r2SCAN with HSE06 band edges predicts that interstitial Pd in HfZrO4 [Cmmm] (in the growth that favours it most, with chemical potentials relative to the elements of 0 eV for Pd) (remark: a lower state may be missing; not checked against measurements) has a formation energy E_f of the defect with charge +3 for a Fermi level at the top of the valence band of -3.37 eV, a formation energy E_f of the defect with charge +2 for a Fermi level at the top of the valence band of -1.62 eV, a formation energy E_f of the defect with charge +1 for a Fermi level at the top of the valence band of 0.98 eV, a formation energy E_f of the defect with charge 0 for a Fermi level at the top of the valence band of 3.78 eV, a formation energy E_f of the defect with charge -1 for a Fermi level at the top of the valence band of 8.53 eV and a formation energy E_f of the defect with charge -2 for a Fermi level at the top of the valence band of 12.78 eV.